Calculated properties

Compound, Case, Theory, Remark, Core-level Al 2p binding-energy shift (relative to the mean line inside the amorphous Al2O3 without the defect) [eV]
bilayer of a-ZrO₂ on top of a-Al₂O₃, Al atom (bonded to 4 O at 1.75 to 1.77 Å; 2.2 Å from the defect's centre; 3.2 Å into the amorphous Al2O3 from the interface) at an O vacancy (charge +2; 1.1 Å into the amorphous Al2O3 from the interface) in a stack, r2SCAN ΔSCF on HSE06 geometries, atoms' shifts narrowly missed their lab check; one small model of the interface; the frozen core made Al's shifts 12% off in test molecules, 0.86